{"compound": "otherwise clean silicon (001)-(2×1) surface", "system": "reaction SiH3* → SiH2* + H* (decomposition of an adsorbed fragment; the group's H moves to a surface Si atom that is bonded to its site, and its Si atom bonds to a surface Si atom that is bonded to its site) at neighbouring atoms of two dimers in one row (Si-SiH3 and Si-H), 2.36 nm² cell", "method": "transition-state theory on rev-vdW-DF2//r2SCAN+rVV10", "remark": "r2SCAN+rVV10 missed its lab check on barriers; a state with two lone dangling bonds may have a lower, spin-polarized form", "log k (base 10, s⁻¹), 400 °C": 8.8, "log k (base 10, s⁻¹), 600 °C": 9.6, "log k (base 10, s⁻¹), 800 °C": 10.0, "log k (base 10, s⁻¹), 1000 °C": 10.3}